At the PBEsol level, Hf2TiSiO8 (I-4m2, No. 119) shows an average high-frequency dielectric constant of 4.508.
According to r2SCAN, Mg2SnSiN4 (Pc, No. 7) has an average high-frequency dielectric constant of 4.734 and a static refractive index n(0) averaged over directions of 2.176.